We ran rSCAN on GaLiAsCl (No. 24) and found that its harmonic mean of the directional hole effective masses is 0.760 m_e.
We ran PBE on cesium peroxide (No. 71) (in the unit cell of RbO) and found that its harmonic mean of the directional hole effective masses is 1.302 m_e.